Ag₂GeTeSe₂ in Imm2, no. 44, (100) surface; r²SCAN+rVV10; surface energy: 0.36 J/m²
monoclinic ZrMo₂O₈ in C2/c, no. 15; DD-r²SCANH with spin-orbit coupling; excess of the least direct gap over the band gap by DD-r2SCANH: 0.09 eV